DFT-r2SCAN run on SrPt5P2 [Immm] finished: permittivity at 633 nm (ε1) = 0.99, permittivity at 633 nm (ε2) = 15
r2SCAN+rVV10 run on C9H10N2OS [P21] finished: mean Bader basin volume (C) = 11.0 Å³, mean Bader basin volume (H) = 6.0 Å³, mean Bader basin volume (O) = 17.3 Å³, mean Bader basin volume (N) = 18.9 Å³, mean Bader basin volume (S) = 9.0 Å³